DFT results

At the r²SCAN ΔSCF on r²SCAN+rVV10 geometries level, a surface Ni atom (bonded to 4 Si, and to 2 C of the adsorbate; 0.1 Å above the adsorbate-free surface's top heavy atom) beside intact adsorbed RuCp2 on clean (010)-oriented NiSi surface (Pnma convention, b shorter than a and c) (coverage = 0.89/nm2) (remark: its lab check passed, but had no case like this; the thin slab distorts; the surface is metastable, as it has a lower form; partly dissociated, with a bond stretched by over 18%; its calibration, in a metal, may not carry over) shows a core-level Ni 2p3/2 binding energy (from the Fermi level, calibrated to one measured line) of 853.00 eV.